CaCl2HLaO (space group P4/nmm); HSE06 hybrid DFT; HSE06 differential Raman cross section per unit volume of the most intense peak above 50 cm⁻¹: 62.7 10⁻⁹ per cm and steradian; sum of HSE06 scattering efficiencies of all Raman peaks above 50 cm⁻¹ excluding longitudinal optical phonons: 203.2 10⁻⁹ per cm and steradian; integrated intensity of the strongest Raman mode normalized to the total spectral area, calculated with HSE06: 31 %; highest Γ-point phonon frequency without LO–TO splitting (HSE06): 1031 cm-1